Calculated properties

Ir(111), with a quarter layer of O in fcc hollows (2×2), Ir atom (bonded to H and 9 C) of intact adsorbed (1,3-cyclohexadiene)(methylcyclopentadienyl)iridium, coverage 0.98 per nm² | r2SCAN on r2SCAN+rVV10 geometries | ground-state Bader charge of Ir: 0.54 e | net Bader charge of the core-ionized iridium atom, core-hole charge included: 0.42 e | increase in the adsorbate's Bader electron population with the core hole (an overestimate of the charge transfer): 0.58